Simulation summary

Compound	Space group	Functional	Result
PdPS	Pca21	DFT (r2SCAN)	volume per atom 16.7 Å^3/atom
Ni2Rh6Pt	C2/m	DFT (r2SCAN)	average volume of nickel atoms by Bader partitioning 10.4 Å³; average volume of rhodium atoms by Bader partitioning 13.9 Å³; average volume of platinum atoms by Bader partitioning 16.0 Å³
Pt2NbAl	No. 123	DFT (r2SCAN)	average volume of platinum atoms by Bader partitioning 21.2 Å³; average volume of niobium atoms by Bader partitioning 13.9 Å³; average volume of aluminum atoms by Bader partitioning 4.6 Å³
Zr3NiRu2	No. 123	DFT (r2SCAN)	E_form -0.57 eV/atom
C3H6N10O2	No. 7	r²SCAN+rVV10	electron effective mass m* along a direction tilted 6° from the reciprocal axis a* 13 m_0; effective electron mass at 6° to the c direction 19 m_0
LaNi5As2	Immm	DFT (r2SCAN)	free-carrier plasma frequency 3.21 eV; Fermi-surface rms average of v_F 2.69 ×10⁵ m/s; ρ_0 × λ 15.1 ×10⁻¹⁶ Ω m²; lowest plasma frequency ω_p 3.07 eV; highest plasma frequency ω_p in any direction 3.45 eV; best-axis ρλ 13.9 ×10⁻¹⁶ Ω m²
LaAu4Zn2	No. 139	DFT (r2SCAN)	average volume of lanthanum atoms by Bader partitioning 19.8 Å³; average volume of gold atoms by Bader partitioning 21.7 Å³; average volume of zinc atoms by Bader partitioning 13.2 Å³
irarsite (IrAsS)	No. 198	DFT (r2SCAN)	unsigned quadrupole coupling constant (QCC) of S 8.47 MHz; highest S NQR frequency 4.23 MHz
SrIrIn4	No. 51	DFT (r2SCAN)	average interband contribution to Im(ε) in the 800–2500 nm range 20
MgRhPdSb	No. 216	DFT (r2SCAN)	Rh 4d partial density of states at the Fermi level per eV per Rh atom 0.95; Pd 4d partial density of states at the Fermi level per eV per Pd atom 0.31; Sb 5s partial density of states at the Fermi level per eV per Sb atom 0.22; Sb 5p partial density of states at the Fermi level per eV per Sb atom 0.54
La2IrZn3Ga4	P-4m2	DFT (r2SCAN)	lightness in the CIE L*a*b* color space 80; CIELAB red-green coordinate a* 0.00; CIELAB b* 4; C* (CIELAB color) 4
dicesium neptunyl tetrachloride (Cs2NpO2Cl4)	No. 139	r²SCAN+rVV10	calculated lowest direct bandgap 1.36 eV; calculated E_g (with SOC) 0.95 eV
LaScAgIn	F-43m	DFT (r2SCAN)	absorptive part of the interband relative permittivity at 3 eV 15; absorptive part of the interband relative permittivity at 5 eV 9.2
LaPd5As	No. 123	DFT (r2SCAN)	rigidity modulus 32.6 GPa; modulus of elasticity 90.3 GPa; Poisson's ratio (μ) 0.38; ρ 9.93 g/cm³; bulk modulus 129 GPa; universal anisotropy index A^U 0.22
Li3Cu4FeO8	No. 12	r²SCAN+U	magnetisation μ_0M 0.73 T; spin polarization ratio at the Fermi level -90 %
Y3MgFe	No. 12	DFT (r2SCAN)	E_form 0.03 eV/atom